revTPSS run on Ba10 Ca1 La1 (space group No. 139) finished: DOS near EF (about ±0.4 eV) = 1.632 states/eV per atom
HISS run on Co1 Cu1 Rh4 Ti6 (space group No. 139) finished: DOS near EF (about ±0.4 eV) = 0.329 states/eV per atom, electron spin polarization in an energy window around EF = 40.50 %, largest atomic spin magnetic moment = 1.899 μB